Computed values

According to DFT-PBEsol, the (10-10) surface of MgSc3In2 [P-3m1] (4.3 Å film) has a surface energy per unit area of 1.32 J m⁻².

According to HISS, the (010) surface of calcium bismuth oxide (CaBiO3) [P2_1/c] (slab thickness = 9.0 Å) has a theoretical energy band gap of 2.40 eV.

According to r2SCAN+SOC, the (110) surface of vanadium gallium carbide (V3GaC) [Cmcm] (slab thickness = 8.5 Å) (remark: doubtful: it includes the strain energy of another functional's geometry) has a surface energy per unit area of 2.96 J m⁻².

At the WC level, In(Al) in nickel aluminum germanide (Ni4AlGe) [Pmc2_1] (site fraction 1/4) (remark: doubtful: it includes the strain energy of another functional's geometry) shows a substitutional energy of 1.75 eV.

According to DFT-PBEsol, Ag6ZnSn2 intermetallic [Immm] has a Debye temperature derived from elastic moduli of 176.2 K.

According to PBEsol+DMFT, Pd substituting for Zn in ZnTe [P6422] (1 in 12) has a largest screened d-shell local moment in the paramagnetic phase of 0.061 μ_B and a largest equal-time local magnetic moment of any d shell of 0.625 μ_B.

According to DFT-PBEsol, Ge(Si) in titanium gallium silicide (Ti6GaSi) [P-6m2] (site fraction 1/6) has a substitutional energy of 0.17 eV.

According to DFT-r2SCAN, gold bismuth arsenide (AuBi2As) [R3m] has a unit-cell edge length a of 4.049 angstrom and a cell length c of 22.26 angstrom.